With r²SCAN, we obtain for Zr6GaAl in P-6m2 a cell parameter a of 6.176 Å and a c-axis lattice parameter of 5.054 Å.

With r²SCAN, we obtain for Cu substituting for Ag in SrAgCrSe3 in P21/m (1 in 4) a cell parameter a of 7.794 Å, a b of 3.959 Å, a c-axis lattice parameter of 9.141 Å, an average bond length at the dopant site (8 nearest neighbors) of 2.714 Å and a per-atom volume change ΔV/V0 of -0.756 %.

With r²SCAN, we obtain for Ni2Se3 in R-3c a cell parameter a of 6.115 Å and a c-axis lattice parameter of 16.03 Å.

With HSE, we obtain for N substituting for O (site 2 of 3) in AgInSe2O8 in C2/m (1 in 32) a cell parameter a of 8.650 Å, a b of 5.598 Å, a c-axis lattice parameter of 7.794 Å, an average nearest-neighbor distance at the doped site of 1.701 Å and a per-atom volume change ΔV/V0 of 0.543 %.

With r²SCAN, we obtain for Zr substituting for Ta in Ta4WRu3 in I4/mmm (1 in 16) a cell parameter a of 4.502 Å, a c-axis lattice parameter of 12.67 Å, an average bond length at the dopant site (8 nearest neighbors) of 2.783 Å and a per-atom volume change ΔV/V0 of 0.564 %.

Calculations on Ge substituting for Cu in CaCuO2 in P4/mmm (1 in 8) with r²SCAN yield a cell parameter a of 3.865 Å, a c-axis lattice parameter of 3.148 Å, an average bond length at the dopant site (4 nearest neighbors) of 1.840 Å and a per-atom volume change ΔV/V0 of 1.171 %.

With r²SCAN, we obtain for B2NiTi2 in P4/mbm a cell parameter a of 5.504 Å and a c-axis lattice parameter of 3.414 Å.

With r²SCAN, we obtain for NbSeO5 in P1 a cell parameter a of 5.228 Å, a b of 5.700 Å and a c-axis lattice parameter of 7.404 Å.

Calculations on substitutional Se on the Br site (Se_Br) in BrCl5Cs2Ni in I4mm (1 in 4) with r²SCAN yield a cell parameter a of 7.403 Å, a c-axis lattice parameter of 9.858 Å, an average nearest-neighbor distance at the doped site of 2.319 Å and a per-atom volume change ΔV/V0 of -0.642 %.

Calculations on Ni substituting for Pt (site 2 of 2) in FePt3 in P4/mmm (1 in 24) with r²SCAN yield a cell parameter a of 3.896 Å, a c-axis lattice parameter of 3.827 Å, an average bond length at the dopant site (12 nearest neighbors) of 2.699 Å and a per-atom volume change ΔV/V0 of -0.890 %.

Calculations on Ag5Sn in Cmmm with r²SCAN yield a cell parameter a of 4.272 Å, a b of 12.04 Å, a c-axis lattice parameter of 4.271 Å, a ρ of 9.949 g cm⁻³, a mean nearest-neighbor separation of 2.900 Å and a minimum atomic pair distance r_min of 2.871 Å.

With HSE, we obtain for substitutional Cd on the Zn site (Cd_Zn) in Bi2MnO6Zn in R3 (1 in 4) a cell parameter a of 5.580 Å, a c-axis lattice parameter of 13.86 Å, an average bond length at the dopant site (6 nearest neighbors) of 2.239 Å and a per-atom volume change ΔV/V0 of 2.623 %.